According to DFT (PBEsol), rhombohedral MgO12W6 [R3, no. 146] has a computed bandgap of 2.09 eV.
According to DFT (r2SCAN), trigonal Al2Cu2Li5 [P-3m1, no. 164] has a bulk modulus of 45 GPa.
At the r2SCAN+rVV10 level, tetragonal CdIn [P4/nmm, no. 129] shows a magnetic moment of 0.00 Bohr magnetons per atom.
According to DFT (r2SCAN), trigonal Ga3S6Sc [P-31c, no. 163] has an α_V/3 at 300 K (r2SCAN, full QHA) of 12.2 ×10⁻⁶ K⁻¹ and a fraction of the positive contribution to thermal expansion canceled by modes with negative Grüneisen parameters at 300 K (r2SCAN) of 0.00 %.
According to DFT (r2SCAN), Ca2Sn [Pnma] (temperature: 600) has a largest principal value of the r2SCAN BTE lattice thermal conductivity tensor at 600 K of 0.87 W/(m·K), a mean κ_lat at 600 K with no phonon–isotope scattering (r2SCAN phonon BTE) of 0.79 W/(m·K), a four-phonon scattering fraction for heat-carrying modes at 600 K from the Boltzmann transport equation with r2SCAN of 12.0 %, a phonon mean free path at which the normalized cumulative κ_L reaches 0.5 (BTE with r2SCAN, T = 600 K) of 6.3 nm, a phononic thermal conductivity κ_ph parallel to the crystallographic a axis at 600 K from the BTE at the r2SCAN level of 0.70 W/(m·K) and a lattice thermal cond. κ_latt ∥ b (T = 600 K, r2SCAN, Boltzmann eq.) of 0.87 W/(m·K).
At the r2SCAN+rVV10 level, cubic Br7CsCu4Pb [F-43m, no. 216] shows an E_form of -0.75 eV per atom.
According to r2SCAN+rVV10, trigonal GeInS [P-3m1, no. 164] has an E_form of -0.46 eV per atom.
At the DFT (r2SCAN) level, tetragonal CPrSi2Ta2 [P4/mmm, no. 123] shows an E_form of -0.63 eV per atom.
At the DFT (PBEsol) level, a (01-13)-oriented surface of trigonal Ge3In3Li2 [P-3m1, no. 164] shows a vacuum work function of 3.78 eV.
At the DFT (r2SCAN) level, NiCuAl3 [P-3m1] shows an average volume per atom of 14.0 Å³ per atom.
At the r2SCAN+U level, HgNpO4 [Cmmm] shows a ρ_calc of 8.91 g/cm^3 and an E_hull (compound itself excluded from the hull) of -14 meV/atom.
According to DFT (r2SCAN), PoO2 [Fm-3m] has a magnetic moment of 0.00 Bohr magnetons per atom.
According to DFT (r2SCAN), tetragonal Al16Mg5O3 [I4/mmm, no. 139] has a rigidity modulus of 43 GPa and an elastic modulus (E) of 111 GPa.
At the r2SCAN+rVV10 level, the (111) surface of (NO2)NbF6 [Cmmm] shows a γ_surf of 0.22 J/m2.
At the hybrid DFT (HSE06) level, monoclinic CsGe8H [P21/m, no. 11] (wavelength: 193) shows a refractive index n at 193 nm from the HSE06 band structure of 1.19 and a double refraction at 193 nm calculated from HSE06 hybrid-functional bands of 0.321.
According to DFT (r2SCAN), a (111)-oriented surface of orthorhombic Ca2Na7Pd [Cmcm, no. 63] has a vacuum work function of 2.89 eV.
At the DFT (r2SCAN) level, cubic Cu2Si [Fm-3m, no. 225] shows a v_F (rms) of 11.19 10⁵ m/s.
According to hybrid DFT (HSE06), RaTe [Fm-3m] has a computed bandgap of 2.55 eV.
According to DFT (r2SCAN), orthorhombic CoP2Ru [Pmn21, no. 31] has a bulk modulus of 209 GPa.
At the DFT (r2SCAN) level, a (101)-oriented surface of monoclinic As2HLa2P3Si2 [P21, no. 4] shows a γ_surf of 0.70 J/m2.
According to r2SCAN+rVV10, cubic Bi3Sr3Y [P213, no. 198] (temperature: 300) has a largest principal value of the r2SCAN BTE lattice thermal conductivity tensor at 300 K of 0.94 W/(m·K), a mean κ_lat at 300 K with no phonon–isotope scattering (r2SCAN phonon BTE) of 0.94 W/(m·K), a four-phonon scattering fraction for heat-carrying modes at 300 K from the Boltzmann transport equation with r2SCAN of 8.5 %, a phonon mean free path at which the normalized cumulative κ_L reaches 0.5 (BTE with r2SCAN, T = 300 K) of 16.5 nm, a phononic thermal conductivity κ_ph parallel to the crystallographic a axis at 300 K from the BTE at the r2SCAN level of 0.94 W/(m·K) and a lattice thermal cond. κ_latt ∥ b (T = 300 K, r2SCAN, Boltzmann eq.) of 0.94 W/(m·K).
According to r2SCAN+U+rVV10, WCl3 [P63/mcm] has a lowest Γ-point optical phonon frequency across both magnetic orders of 78 cm^-1 and a zone-center phonon frequency shift due to spin-phonon coupling of 74 cm^-1.
According to DFT (r2SCAN), a (001)-oriented surface of tetragonal ordered Hf0.5Ti0.5N [I41/amd, no. 141] has a vacuum work function of 2.32 eV.
At the DFT (r2SCAN) level, hexagonal Mn2W [P63/mmc, no. 194] shows a bulk modulus of 158 GPa.